Calculated properties

With r²SCAN, we obtain for a Na-on-Ca substitution in CaCuPtGe₂ (I4̄m2) (sublattice concentration 1/5) a lattice constant a of 4.210 Å, a lattice constant c of 10.21 Å, a mean distance from the doped site to its 16 nearest neighbours of 3.272 Å and a change in volume per atom of -0.204 %. Calculations on K₂TlInO₄ (P2/m) with r²SCAN yield a lattice constant a of 5.861 Å, a lattice constant b of 3.375 Å and a lattice constant c of 6.409 Å.